When delafossite LaCuO<sub>2</sub> [R-3m] is calculated with DFT-HSE06, the net moment is 0.00 μB per atom. When FrPrF4 [Pnma] is calculated with r2SCAN+rVV10 (remark: 4f moments left out), the net moment is 0.00 μB per atom. We ran DFT-r2SCAN on MgCu2-type SrAl<sub>2</sub> [Fd-3m] and found that its net moment is 0.00 μB per atom. We ran r2SCAN+rVV10 on ordered Ba<sub>0.5</sub>Ca<sub>0.5</sub>SiN<sub>2</sub> [P2<sub>1</sub>/c] and found that its net moment is 0.00 μB per atom.